Simulation summary

Task: estimate the PBEsol on HSE06 geometries result for palladium at the hafnium position in monoclinic HfO<sub>2</sub> (charge +1, spin 1/2, about C1 symmetry, nucleus: Hf with 7 O at 2.04 to 2.32 Å, 2.32 Å from the atom with the most spin) (remark: hardly checked against measurements for such a metal; the isotropic part lacks core polarization).
Answer: isotropic hyperfine coupling constant of ¹⁷⁷Hf -10.1 MHz and ¹⁷⁷Hf anisotropic hyperfine parameter b (A∥ = a + 2b) -0.33 MHz